Simulation summary

MACE-MPA-0 (machine-learned potential) run on NaCuC2 (P4/mmm) finished: shear modulus (VRH average) = 22.20 GPa, aggregate Young's modulus Y (VRH) = 56.54 GPa, c11 = 42.27 GPa, c12 = 7.38 GPa, c13 = 8.32 GPa, c33 = 398.5 GPa